DFT-r2SCAN predicts that interstitial B at the coincidence interface of Si-terminated CoSi2(111) with bcc Ta(110) (one solute atom per 1.22 nm², matched at 5:8 surface cells, rotated by 24.7°, Ta strained by 0.5% and -1.5%) (remark: not checked against measurements; an idealized interface, with no sites tried inside the Ta; it's nearly two separate defects in one place) has a segregation energy from its most stable form, which pushes one Co off its site into an interstice, in bulk CoSi2 (negative if bound) (most stable site) of -0.85 eV.
DFT-r2SCAN predicts that an O atom (bonded to 3 In; 2.59 Å from the defect) at an O vacancy (charge +2; the missing O was bonded to 4 In; nearest metals In at 2.2 Å, In at 2.2 Å, In at 2.4 Å, In at 2.4 Å and In at 3.0 Å) in amorphous ternary oxide containing indium and zinc in a mole ratio of 5 to 1 (remark: such values missed their lab check; a learned potential made the glass) has an oxygen-17 quadrupolar coupling C_Q of 4.92 MHz and a quadrupolar asymmetry of 0.12.
RPBE//r2SCAN+rVV10 gives the etch step (*Ge)GeH2(OH) + HF(g) + H2O(g) → *GeH + GeH2F(OH)(g) + H2O(g) (HF breaking the last Ge-Ge back bond, with H2O as the proton's relay) on H-Ge(111) surface with each top Ge atom singly terminated (A_cell = 1.25 nm²) (remark: not checked against measurements) a total binding energy of the two coadsorbed reactants relative to the free molecules and surface (negative if bound) of -0.49 eV, an energy of the separated products relative to the separated reactants of -0.33 eV, a reaction energy ΔEr (free reactants to adsorbed products, desorption excluded) of -0.16 eV and an energy to remove the two co-adsorbed product molecules to the gas phase of -0.17 eV.
LC-ωPBE-D3(BJ)/SMD//B3LYP-D4 predicts that Si-O scission of Si(CF3)(OH)2-OSiH3 by HF2⁻ in water, modelling a low-k film or a silane-derived monolayer (associative pathway, 3 additional explicit waters, etchant concentration 1 mol/L) (remark: this method missed its lab check) has a ΔG of the reactant complex vs. separated reactants (25 °C) of 8.4 kJ mol⁻¹, a Gibbs energy of activation Δ‡G for TS1 measured from the isolated reactants (formation of the Si-F bond, 25 °C) of 24.8 kJ mol⁻¹, a free energy of intermediate 1 (adduct) at 25 °C with respect to the separated reactants of -7.9 kJ mol⁻¹, a second-intermediate free energy referenced to the free reactants (adduct, 25 °C) of 20.8 kJ mol⁻¹, a G(TS3, Si-O breaking) − ΣG(isolated reactants) at 25 °C of 25.6 kJ mol⁻¹ and a ΔGPC relative to isolated reactants (T = 25 °C) of -13.8 kJ mol⁻¹.
DFT-HSE06 gives Hf on Si's site near the interface of Hf0.5Zr0.5O2/SiO2 on Si(001) (1.5 Å into the amorphous SiO2 from interface 2, the first interface of SiO2 with Hf0.5Zr0.5O2, at a site bonded to 4 O) (remark: one site in one model; shallow levels aren't counted) a single stable charge state over the full range of EF in the Si gap of 0.00 e.
DFT-HSE06 gives C on Al's site next to Ge on Al's site in alpha-Al2O3 in R-3c (in its lowest form at each charge) (remark: the supercell may bias an open shell's anisotropy; not checked against measurements) an E_f(strained) − E_f(unstrained) for q = +1 at EF = E_VBM, hydrostatic ΔV/V0 = -1.5% of 7 meV, an E_f(strained) − E_f(unstrained) for q = +1 at EF = E_VBM, hydrostatic ΔV/V0 = +1.5% of -13 meV, a change in defect formation energy at -2% biaxial strain in the (001) plane for charge state +1, with the Fermi level at the VBM of -227 meV, a change in defect formation energy at -1% strain under uniaxial stress along [100], charge state +1, Fermi level at the VBM of -36 meV and a change in defect formation energy at +1% strain under uniaxial stress along [100], charge state +1, Fermi level at the VBM of 70 meV.
RPBE//r2SCAN+rVV10 gives the etch step H2O2(g) → H2O (near the surface, with no covalent bond to it) + O (on the site's neighbour Si and a further Si), with the surface's Si-Si parted (the first reaction of H2O2 near the C-Si back bond of (*Si)2(*SiH)CH; C in place of the reacting Si atom) on Si(100)-(2×1), with one H on each dimer atom (1.18 nm² cell) (remark: not checked against measurements) an adsorption energy ΔE_ads of the unreacted species (more negative = more strongly bound) of 0.08 eV and a product energy relative to the separated reactants of -4.60 eV.
DFT-HSE06 gives an oxygen vacancy defect neighboring nitrogen substituting for oxygen in rutile germanium(IV) oxide (charge 0, spin 1/2, about C2v symmetry, nucleus: Ge with 1 N at 1.88 Å and 5 O at 1.90 to 1.98 Å, 6.25 Å from the atom with the most spin) (remark: this charge is never the stable one; the isotropic part lacks core polarization) an isotropic component of the germanium-73 hyperfine tensor of -62.0 MHz and a ⁷³Ge axial hyperfine parameter b (defined by A∥ = a + 2b) of -1.51 MHz.
r2SCAN+rVV10 predicts that one triplet O2 molecule in amorphous Nb2O5 (at one cell's bottleneck, in a ring of 8 Nb and 8 O atoms, centred 1.94 Å from the nearest atom of the undisturbed glass, closest contact O to O 2.37 Å, at the transition state) (remark: a learned potential made the glass; bonds of the glass change; the search can miss sites where the gas takes an electron or reacts; a lower path may be missing) has a highest harmonic vibrational wavenumber of the guest in the rigid glass of 1610 cm⁻¹, a 2nd highest harmonic normal-mode frequency of the gas species with the glass network fixed of 310 cm⁻¹, a 3rd highest harmonic frequency of the guest (host atoms fixed) of 270 cm⁻¹, a 4th largest harmonic wavenumber of the guest species with the host immobilized of 160 cm⁻¹ and a 5th largest harmonic wavenumber of the guest species with the host immobilized of 130 cm⁻¹.
optB88-vdW//rev-vdW-DF2 gives the reaction Al(CH3CH(CH2)CH3)3* → Al(CH3CH(CH2)CH3)2* + CH3CH(CH2)CH3* on Al/Sc-terminated Al3Sc(111) precovered with 2.5 (Cp) per nm² (slab cell with a surface area of 2.03 nm²) (remark: the same calculation in rev-vdW-DF2 missed its lab check on clean surfaces' barriers; the surface itself rearranges; it binds differently on the clean surface) a transition-state energy relative to that on the clean surface, both referenced to the gas phase of 0.88 eV.
r2SCAN ΔSCF on r2SCAN+rVV10 geometries predicts that an I atom (in I3Ti; bonded to Ti, and to Zr of the surface) of reacted TiI4 (split into I3Ti (on O and Zr) and I (on Zr)) on bare (-111) surface of monoclinic ZrO2 (surface coverage 0.75 nm⁻²) (remark: its lab check passed, but had no case like this; other products may be lower) has a binding energy Eb of the iodine 3d5/2 level with respect to the vacuum level of the surface without adsorbates (calibrated to one measured line) of 624.55 eV.
r2SCAN+rVV10 with PBEsol's Born charges and ε∞ gives a perovskite BaZrO3 supercell of 8 formula units with 2 Zr replaced by Er and 1 O removed (lowest-energy arrangement found, fully relaxed cell, space group Pmm2, pseudocubic a ≤ b ≤ c, monodomain at 0 K, strain held fixed) (remark: this method missed its lab check; the cell is polar, so this may be a frozen ferroelectric's response) an average static permittivity ⟨εs⟩ of 39.7, a static εr (E ∥ a) of 43.3, a static dielectric constant along b of 37.3 and a zero-frequency relative permittivity for E ∥ c of 38.4.
DFT-HSE06 gives nitrogen substituting for oxygen in hexagonal lanthanum sesquioxide in P-3m1, No. 164 (net spin moment: 2 μB for charge +3, 1 μB for charge +2) (remark: one charge is never the lowest (negative U); the host also self-traps holes; such barriers missed their lab check, and real ones can be far lower) a classical activation energy for hole capture at charge +2, from the CC diagram of 0.02 eV and a Marcus barrier for hole capture in charge state +2 of 0.02 eV.
DFT-r2SCAN predicts that the hydrogen interstitial neighboring a silicon vacancy defect in α-quartz silicon(IV) oxide in P3_221, No. 154 (μ_tot(q = -2) = 1 μB, μ_tot(q = -3) = 0 μB, q = -3 in a metastable atomic configuration) (remark: one charge is never the lowest (negative U); an unsure charge correction; one vibration describes it poorly; such barriers missed their lab check, and real ones can be far lower) has an electron capture barrier Eb (classical, CCD, initial charge state q = -2) of 0.09 eV.
DFT-r2SCAN predicts that an O atom (bonded to 1 Ga and 3 Zn; 2.88 Å from the defect) at interstitial H (charge -1; as a hydroxyl; nearest metals Zn at 2.2 Å, Zn at 2.3 Å, Ga at 2.4 Å, Ga at 2.5 Å and Zn at 2.6 Å) in amorphous ternary oxide containing gallium and zinc in a mole ratio of 1 to 1 (remark: such values missed their lab check; a learned potential made the glass; metals trap two of the electrons; includes a lasting rearrangement of the glass) has an oxygen-17 quadrupolar coupling C_Q of -2.74 MHz and a quadrupolar asymmetry of 0.84.
r2SCAN+rVV10 in VASP predicts that SiH2(NHtBu)2 adsorbed on a free monolayer of WSe2 (coverage 0.66 × 10¹⁴ cm⁻², molecular state) (remark: not checked against measurements) has an adsorption energy (negative if bound) of -0.65 eV.
r2SCAN molecular dynamics gives the recoil ejection of N from the surface of GaN(0001) at an F coverage of 3/4 relative to the outermost Ga atoms (N sitting 2.34 Å below the top atom, 4-fold coordinated to substrate Ga, one run after a 11.44 eV kick straight out along the normal, lateral cell area 1.05 nm², 0 K) a force pulling the N atom back toward the surface at 4.37 fs of 3.40 eV/Å, a force pulling the N atom back toward the surface at 9.12 fs of 4.83 eV/Å, a force pulling the N atom back toward the surface at 13.68 fs of 5.50 eV/Å, a force pulling the N atom back toward the surface at 20.43 fs of 3.84 eV/Å, a force pulling the N atom back toward the surface at 29.15 fs of 2.69 eV/Å and a force pulling the N atom back toward the surface at 40.68 fs of 0.63 eV/Å.
DFT-r2SCAN predicts that P at a vacancy trap on the Ti sublattice of tetragonal TiAl3 (titanium trialuminide) in I4/mmm, No. 139 (3 Ti and 9 Al neighbouring P, after migration of one Al from its own sublattice to that of Ti) has a minimum P-Ti distance of 2.44 Å, a minimum P-Al distance of 2.64 Å and an off-center displacement of P from the vacancy at the nearest ideal Al site of 0.18 Å.
DFT-r2SCAN gives the helium interstitial in cubic RhAl (rhodium aluminide) in Pm-3m, No. 221 (other low-energy He position, CN = 1 (Al), 1.05 Å to the nearest regular Al lattice site) a Bader charge on He of -0.17 e and a volume of the He atom's Bader basin of 3.8 Å3.
ωB97M-V/SMD//B3LYP-D4 gives the aqueous cleavage of the Si-N bond of SiF3-NHSiH3 (a cluster model of silicon nitride) by water (4 further explicit waters, in pure water, associative path) (remark: this method missed its lab check; the change with temperature is unreliable; rough, as its top isn't a saddle; ωB97M-V's Si-N barriers are far below those from measured etch rates) an overall free-energy barrier ΔG‡ (80 °C, largest climb from the reactants or any earlier minimum) of 32.6 kJ mol⁻¹, a log10 of the Eyring rate constant per bond (s⁻¹) in pure water at 80 °C of 8.0, an overall free-energy barrier ΔG‡ (160 °C, largest climb from the reactants or any earlier minimum) of 46.5 kJ mol⁻¹ and a log10 of the Eyring rate constant per bond (s⁻¹) in pure water at 160 °C of 7.4.
DFT-r2SCAN gives the molybdenum interstitial in tetragonal Nb4N3 in I4/mmm, No. 139 (remark: not checked against measurements) a dissolution energy of Mo, referenced to bulk Mo of 7.24 eV.
r2SCAN+rVV10//rev-vdW-DF2 gives the reaction Rh(C2H4)2(acac)* → Rh(CH3C(O)CHC(CH2)O)(C2H4)2* + H* on Rh(211) precovered with 11.2 H per nm² (1.78 nm² cell, acac: acetylacetonate) (remark: the same calculation in rev-vdW-DF2 missed its lab check on clean surfaces' barriers; the slab's lower magnetic state isn't used; it binds differently on the clean surface) a transition-state energy relative to that on the clean surface, both referenced to the gas phase of 0.68 eV.
HSE06//r2SCAN+rVV10 predicts that the removal of one surface atom as SO2(g) on MoS2 (monolayer) after 1:2 replacement of sulfur by oxygen (2.9 S nm⁻² replaced) (1.40 nm² slab cell) (remark: not checked against measurements; a rebuilt layer, which a real surface needn't reach; an upper bound; this coverage is unstable against its neighbours, or a lower structure was missed) has a removal energy of the most easily removed site found, with surface species providing any ligands of 0.09 eV.
rev-vdW-DF2 gives H* release from Mo((CH3)3CN)2(N(CH3)2)2* to form Mo(CH3C(CH2)(CH3)N)((CH3)3CN)(N(CH3)2)2* on Mo(321) bearing a coadsorbed B layer of 16.2 atoms per nm² (slab cell with a surface area of 1.67 nm²) (remark: the barrier may be far too high, as the path may not begin at the reactant's lowest pose) a C-H separation at the saddle point for the dissociating bond of 1.58 Å, a ν_imag of the transition state (magnitude, slab frozen) of 1046 cm⁻¹, a total net Bader charge of the adsorbed species in the TS geometry of -1.28 e and a ZPE correction to the forward barrier of -0.21 eV.
HSE06 ΔSCF on r2SCAN+rVV10 geometries predicts that a surface Hf atom (bonded to 4 O and 2 F, and to F of the adsorbate; 1.0 Å below the adsorbate-free surface's top heavy atom) beside reacted MoF6 (split into F5Mo (on Hf and O) and F (on Hf)) on HfO2(001) (monoclinic, fluorinated, bridging F: 7.6 nm⁻²) (surface coverage 0.95 nm⁻²) (remark: its lab check passed, but had no case like this; one of several forms of this termination; the surface is metastable, as it has a lower form; other products may be lower; less sure for a transition metal in a compound) has a Hf 4f7/2 BE shift from the substrate signal of 0.17 eV.
RPBE on rescaled rev-vdW-DF2 geometries predicts that Ga_Ta defect at a depth of 0.6 Å in N-terminated ε-TaN(10-11) (structural relaxation displaces gallium from the site) (remark: the same calculation in rev-vdW-DF2 missed its lab check on pure metals) has a substitution energy E_sub with GaH3 gas minus 3/2 H2 as the Ga reservoir and solid Ta as the Ta reservoir of -0.09 eV and a segregation energy relative to the equivalent site 3.7 Å below the surface (negative if this site is favored) of -3.10 eV.
DFT-HSE06 gives Al on Si's site with added H near the interface of nitrided SiO2 on 4H-SiC(11-20) (interface 1, 2.1 Å inside the 4H-SiC) (remark: one site in one model; its depth differs with its charge) a net magnetic moment (spin only) in charge state 0 of 0.00 μ_B.
B3LYP-D4/C-PCM with no outer waters gives aqueous [CrO2(C3H3O4)(OH)] (tetrahedral, singlet, ligand bound by 1 carboxyl O, protonated at carboxyl O; ligand, in any protonation state: malonate) a distance from the most positive H to its bonded O atom of 0.979 Å, a ZPE of 226.5 kJ mol⁻¹ and a Cr coordination number of 4.
HSE06 + one-dimensional multiphonon theory gives beryllium substituting for gallium in β-gallium sesquioxide (Ga site with 4 O ligands, mean bond length 1.84 Å, net spin moment 1 μB when the charge is 0 and 0 μB when it is -1) (remark: the carrier changes its orbital on the way; such values missed their lab check badly, and real capture can be far faster) an electron capture cross section by direct multiphonon emission at 300 K for the defect in charge state 0 of 1.4e-20 cm², an electron capture cross section by direct multiphonon emission at 150 K for the defect in charge state 0 of 2.4e-21 cm², an electron capture cross section by direct multiphonon emission at 450 K for the defect in charge state 0 of 7.1e-20 cm², an electron capture coefficient Cn at 300 K by direct multiphonon capture, initial charge state 0 of 3.2e-13 cm³/s and a local Arrhenius activation energy of the electron-capture cross-section σn at about 300 K, trap charge 0 before capture of 0.10 eV.
DFT-r2SCAN gives zinc diffusion by exchange with a vacancy in trigonal Ta2C (ditantalum carbide) in P-3m1, No. 164 (replacing tantalum, with a tantalum-site vacancy as its partner) (remark: not checked against measurements) a solute–vacancy binding enthalpy at 0 K (positive when the pair is bound) of 0.79 eV.
RPBE-D3//r2SCAN+rVV10 predicts that CoCp(CO)2 adsorbed on 4H-SiC(0001), with one H on each top Si atom (coverage 1.02 × 10¹⁴ cm⁻², molecular state) (remark: not checked against measurements) has an adsorption energy (negative if bound) of -0.42 eV.
a mean-field microkinetic model on RPBE//rev-vdW-DF2 (worse than guessing on published processes) predicts that thermal ALD of W on W(110) from WF6, then AlH3(N(CH3)3) (doses: 10 Pa for 2 s then 100 Pa for 10 s, with 5 s purges) (remark: this model missed its lab check; some by-products' volatility is assumed; saturation is unsure, as dense layers rebuild the surface; growth, with solid AlF3 favoured; the co-reactant alone keeps depositing its own metal) has a net GPC (W, 100 °C) of 0.20 atoms/nm².